Computed values

compound  space group  case  method  remark  surface energy per unit area [J/m^2]
Mg5In6Al  #71  (001) slab, slab thickness = 20.4 Å  DFT (PBEsol)  -  0.7
BaIr4In6  I-42m  (100) surface, 10.5 Å film  r2SCAN+SOC  doubtful: it includes the strain energy of another functional's geometry  1.3